1. (CH₃)₂NNH₂ on Cl-precovered Ru(0001) (5.9 Cl/nm²), 1.02 nm² of surface per periodic cell: rev-vdW-DF2 shortest interfacial N–Ru bond, adsorbate N to surface Ru 2.20 Å, adsorbate C–N bond length 1.46 Å, length of the N–N bond in the adsorbed state 1.45 Å